DFT results

Calculations on Ni substituting for In in rock-salt InP [Fm-3m] (1 in 16) with DFT-r2SCAN yield an energy of substitution of 0.48 eV.
Calculations on a substitutional Zn impurity at the Al site (Zn<sub>Al</sub>) (site 5 of 5) in Al<sub>5</sub>P<sub>4</sub>Sb [Cm] (1 of 25 replaced) with DFT-HSE06 yield a computed largest spacing between adjacent energy levels near the Fermi level of 0.742 eV and a computed HOMO-LUMO energy gap ΔE<sub>HL</sub> of 0.000 eV.
With HSE06+D3(BJ), we obtain for As substituting for Se (site 1 of 3) in Ga8Se3S5 [P1] (1 in 6) a computed largest spacing between adjacent energy levels near the Fermi level of 1.476 eV and a computed HOMO-LUMO energy gap ΔE<sub>HL</sub> of 0.000 eV.
With HSEsol, we obtain for Ir<sub>3</sub>Ca<sub>5</sub>O<sub>12</sub> [P-62m] an electronic density of states near the Fermi level (within about 0.4 eV) of 0.274 states/eV per atom.
With DFT-r2SCAN, we obtain for a substitutional Cu impurity at the Hf site (Cu<sub>Hf</sub>) in cotunnite hafnium oxide [Pnma] (1 of 16 replaced) (remark: doubtful) a lattice parameter a of 5.563 Å, a cell parameter along the b axis of 3.291 Å, a unit cell dimension c of 6.470 Å, a ⟨d<sub>NN</sub>⟩ (dopant site, 9-fold coordination) of 2.340 Å and an atomic volume change ΔΩ/Ω<sub>0</sub> of -0.343 %.
Calculations on the (100) surface plane of Zn<sub>2</sub>BeTe<sub>3</sub> [Imm2] (4.2 Å thick layer) with r2SCAN+rVV10 (remark: doubtful: it includes the strain energy of another functional's geometry) yield a surface energy γ of 0.38 J/m^2.
With DFT-r2SCAN, we obtain for a substitutional Ge impurity at the As site (Ge<sub>As</sub>) in tilasite (MgCaAsO<sub>4</sub>F) (1 of 4 replaced) an energy of substitution of 1.64 eV.
With DFT (LDA), we obtain for a substitutional Cl impurity at the S site (Cl<sub>S</sub>) in titanium monosulfide (TiS) [P6<sub>3</sub>/mmc] (1 of 18 replaced) an electronic density of states near the Fermi level (within about 0.4 eV) of 0.657 states/eV per atom.
With DFT-HSE06, we obtain for a substitutional I impurity at the Br site (I<sub>Br</sub>) in a sheet of At<sub>2</sub>Br (1 of 12 replaced) (remark: doubtful: it relaxed to a cell whose proportions differ from the given one's by over 8%) an E<sub>vac</sub> − E<sub>VBM</sub> of 6.72 eV.
With DFT-PBEsol, we obtain for MnAgSe<sub>2</sub> [P-3m1] an electronic density of states near the Fermi level (within about 0.2 eV) of 0.431 states/eV per atom, an average Fermi velocity of 3.680 10⁵ m/s, a spin polarization near the Fermi level of 58.83 %, a modulus of rigidity (Hill average) of 13.44 GPa, a Young's modulus E in the Hill approximation of 38.05 GPa and an elastic tensor component C<sub>11</sub> of 92.45 GPa.
Calculations on the (11-20) surface plane of TiHf<sub>2</sub>SiC<sub>4</sub> [P3m1] (5.1 Å thick layer) with r2SCAN+D3(BJ)+SOC (remark: doubtful: it includes the strain energy of another functional's geometry) yield a surface energy γ of 2.12 J/m^2.
Calculations on the (010) surface plane of W<sub>2</sub>Si [Fddd] (8.4 Å thick layer) with N12 yield an electronic density of states near the Fermi level (within about 0.2 eV) of 0.760 states/eV per atom.